Computed values

We ran r²SCAN on Li2YIn in Fm-3m, No. 225 and found that its optical reflectivity R at 450 nm is 46 %, its optical reflectivity R at 550 nm is 45 %, its optical reflectivity R at 633 nm is 42 % and its optical reflectivity R at 650 nm is 42 %.
When C16H20Cl2CuN8O6 in P-1 is calculated with r2SCAN+rVV10, the elastic stiffness constant C45 is 4.6 GPa, the elastic stiffness constant C46 is -0.9 GPa and the elastic stiffness constant C56 is 6.4 GPa.
When AgIn2 in Cmmm, No. 65 is calculated with r²SCAN, the mean Bader charge on silver atoms is -0.30 e and the mean Bader charge on indium atoms is 0.15 e.
We ran r²SCAN on CsNa2Cu3P2 in R-3m and found that its conduction-band density-of-states effective mass is 0.22 m_e, its NC (300 K) is 2.7e+18 cm^-3, its energy separation between the two lowest conduction bands is 1.27 eV, its hole effective mass mh* is 0.47 m_e, its hole DOS mass mdh is 0.96 m_e and its Nv at 300 K is 2.4e+19 cm^-3.